Calculated properties

rhombohedral B₄N₂AsP (R3m, no. 160), 1/1 SL
functional: PBE
ΔHf: -0.04 eV/atom

Au
functional: PW91
density of states within about 0.4 eV of the Fermi energy: 0.293 states/eV per atom

NbSe₂, two-dimensional (2D) nanosheet, double layer, interlayer rotation 180°, Se at the Nb top site
functional: LDA
density of states within about 0.2 eV of the Fermi energy: 0.879 states/eV per atom
interlayer binding energy of the bilayer: 0.270 J/m^2

CoO₂, two-dimensional (2D) nanosheet, 2L, θ = 0°, O aligned over a deeper O atom
functional: rev-vdW-DF2
density of states within about 0.2 eV of the Fermi energy: 0.842 states/eV per atom
spin polarisation in the vicinity of the Fermi level: -56.61 %
largest on-site spin moment: 0.638 Bohr magnetons
interlayer binding energy of the bilayer: 0.338 J/m^2